P-6m2 NbN(10-10) on Fm-3m CaTe(100)
functional: r²SCAN+rVV10
shortest interatomic distance across the interface: 2.95 Å
dipole potential step across the interface: 0.869 eV

Co(0001) on GeO2(110) (rutile structure)
functional: r²SCAN+rVV10
remark: this method failed a lab check: a work of adhesion's change between two substrates
work of interfacial separation per unit area: 1.58 J/m²
metal–substrate work of adhesion W_a (not exceeding 2σ_metal): 1.58 J/m²
wetting angle: 112 degrees

trigonal MgZr3N in P3m1
functional: r2SCAN
first-step mass gain due to Mg uptake: 109.1 %

film of hexagonal Co(10-10) on rhombohedral InF3(10-14), lattice match 2
functional: r²SCAN+rVV10
remark: this method failed a lab check: work of separation
interface separation energy: 1.61 J/m²

interface of In0.625Al0.0625Ga0.3125As with AlSb0.0625As0.9375 (substrate: InP(001))
functional: HSE06 with spin–orbit coupling
conduction band discontinuity ΔE_c (positive if higher in AlSb0.0625As0.9375): 0.633 eV
valence band discontinuity ΔE_v (positive if higher in In0.625Al0.0625Ga0.3125As): 0.296 eV
theoretical band gap of In0.625Al0.0625Ga0.3125As: 0.630 eV
theoretical band gap of AlSb0.0625As0.9375: 1.56 eV

orthorhombic SrSnO3(010) grown on orthorhombic CaSnO3(010)
functional: r²SCAN+rVV10 with HSE06 band edges
valence band discontinuity ΔE_v (positive if higher in SrSnO3): 0.254 eV
conduction band discontinuity ΔE_c (positive if higher in SrSnO3): -0.381 eV

film of cubic Nb3Pt(100) on hexagonal AlN(11-20)
functional: r²SCAN+rVV10
remark: this method failed a lab check: work of separation
interface separation energy: 3.12 J/m²

film of cubic KBr(100) on hexagonal WSe2(0001)
functional: r²SCAN+rVV10
interface separation energy: 0.219 J/m²
shortest interatomic distance across the interface: 3.55 Å
dipole potential step across the interface: -0.226 eV

film of cubic Si(110) on rhombohedral Y6WO12(11-20)
functional: r²SCAN+rVV10
interface separation energy: 1.32 J/m²
shortest interatomic distance across the interface: 1.66 Å
dipole potential step across the interface: 2.32 eV

V(110) on Sn-ended Zr2SnC(0001) (211 MAX structure)
functional: r²SCAN+rVV10
work of interfacial separation per unit area: 3.53 J/m²
metal–substrate work of adhesion W_a (not exceeding 2σ_metal): 3.53 J/m²
wetting angle: 78.1 degrees
metal–substrate distance: 2.29 Å

film of rhombohedral B(01-12) on orthorhombic BeSiN2(010)
functional: r²SCAN+rVV10
interface separation energy: 4.89 J/m²
shortest interatomic distance across the interface: 1.60 Å
dipole potential step across the interface: 1.17 eV

film of Fe(110) on bixbyite-structured In2O3(110)
functional: r²SCAN+rVV10
metal–substrate distance: 1.28 Å

Pm-3m FeCo(110) on Fd-3m MgAl2O4(110)
functional: r²SCAN+rVV10 with HSE06 band edges
remark: this method failed a lab check: a barrier's change between two metals on one substrate
n-type Schottky barrier: 3.25 eV
p-type Schottky barrier: 4.02 eV

film of cubic Mo(110) on cubic LaPt2(110)
functional: r²SCAN+rVV10
interface separation energy: 3.68 J/m²
shortest interatomic distance across the interface: 2.49 Å
ΔΦ (Mo relative to LaPt2): 1.25 eV

Ir3Zr on amorphous Al2O3
functional: r²SCAN with HSE06 band edges
remark: a learned potential made the glass; doubtful
p-type Schottky barrier: 4.02 eV

amorphous Al2O3 with a CaRu metal gate
functional: r2SCAN
remark: a learned potential made the glass
separated-electrode WF: 2.71 eV
unrelaxed W_ad: 2.08 J/m²

film of cubic LiI(100) on orthorhombic SrCaSn(001)
functional: r²SCAN+rVV10
interface separation energy: 0.540 J/m²
shortest interatomic distance across the interface: 2.68 Å
dipole potential step across the interface: -0.343 eV

Cu2Mg9S10 in P-3m1
functional: PBEsol
theoretical density: 3.11 g/cm³
ΔE vs. competing phases: 37 meV per atom

interface of In0.375Ga0.625As0.4375Sb0.5625 with AlSb (substrate: InAs(001))
functional: HSE06 with spin–orbit coupling
conduction band discontinuity ΔE_c (positive if higher in AlSb): 0.882 eV
valence band discontinuity ΔE_v (positive if higher in In0.375Ga0.625As0.4375Sb0.5625): 0.214 eV
theoretical band gap of In0.375Ga0.625As0.4375Sb0.5625: 0.323 eV
theoretical band gap of AlSb: 1.42 eV

CdS0.25Te0.75/CdSe0.375Te0.625 on CdSe0.375Te0.625(001)
functional: HSE06 with spin–orbit coupling
conduction band discontinuity ΔE_c (positive if higher in CdSe0.375Te0.625): -0.0435 eV
valence band discontinuity ΔE_v (positive if higher in CdS0.25Te0.75): 0.0388 eV
theoretical band gap of CdS0.25Te0.75: 1.15 eV
theoretical band gap of CdSe0.375Te0.625: 1.15 eV

cubic ZnAl2O4(110) grown on tetragonal BaTiO3(110), lattice match 2
functional: r²SCAN+rVV10 with HSE06 band edges
valence band discontinuity ΔE_v (positive if higher in ZnAl2O4): -0.172 eV
conduction band discontinuity ΔE_c (positive if higher in ZnAl2O4): 2.58 eV

vertical SnS/GaS heterostructure of monolayers
functional: r²SCAN+rVV10 with HSE06 band edges
remark: this method failed a lab check: barrier for holes
valence band discontinuity ΔE_v (positive if higher in GaS): -1.74 eV

film of hexagonal NbB2(10-11) on hexagonal TaB2(10-11)
functional: r²SCAN+rVV10
interface separation energy: 4.01 J/m²
shortest interatomic distance across the interface: 1.78 Å
ΔΦ (NbB2 relative to TaB2): -0.102 eV

Fd-3m Mg2GeO4(110) on Cc BiScO3(010)
functional: r²SCAN+rVV10
interface separation energy: 2.86 J/m²
shortest interatomic distance across the interface: 1.77 Å